DFT results

VTiN<sub>2</sub> (P6<sub>3</sub>/mmc) by DFT (r2SCAN) -> ρ 5.77 g cm⁻³, cohesive energy per atom 6.26 eV/atom, N(E<sub>F</sub>) 0.652 per eV per atom
Tl12V4As2O21 (P-31m) by DFT (r2SCAN) -> effective mass of electrons 3.39 m₀
WMgLi<sub>4</sub>N<sub>4</sub> (Pmmn) by DFT (r2SCAN) -> ρ 4.38 g cm⁻³, formation energy with respect to competing phases 22 meV/atom, cohesive energy per atom 4.45 eV/atom
Mn4Se3S (R-3m) by hybrid DFT (HSE06) -> calculated E<sub>g</sub>^dir 2.98 eV
NaLuSe<sub>2</sub>O<sub>8</sub> (C2/m) by hybrid DFT (HSE06) -> ΔE<sub>f</sub> -1.6 eV/atom
CaB2N2H10 (C2) by hybrid DFT (HSE06) -> calculated band gap 5.2 eV
LuZr2Be3B3 (P-6m2) by DFT (r2SCAN) -> net magnetic moment μ 0.0 μB per atom
WTc3AlB4 (Imm2) by time-dependent LDA -> main peak position of the TDDFT energy-loss function 26.3 eV
PbI<sub>2</sub> (lead iodide) (P2<sub>1</sub>/m) by r2SCAN+rVV10 -> net magnetic moment μ 0.0 μB per atom
RhHg<sub>3</sub>Se<sub>2</sub>F<sub>5</sub> (C2/m) by hybrid DFT (HSE06) -> calculated band gap 1.6 eV
HgCd(SCN)<sub>4</sub> (cadmium mercury thiocyanate) (I-4) by DFT (r2SCAN) -> net magnetic moment μ 0.0 μB per atom
Al<sub>2</sub>MgTe<sub>4</sub> (R-3m) by r2SCAN+rVV10 with independent particles and r2SCAN+rVV10's gap -> electronic contribution to the relative permittivity at the independent-particle level 7.39